EAM (force field) gives CoAgCu3 [#44] (remark: doubtful: it relaxed to a cell whose proportions differ from the given one's by over 8%) a B_0 of 126 GPa. rigid-ion Morse (force field) predicts that Zr3GeO8 [#65] has a B_0 of 265 GPa.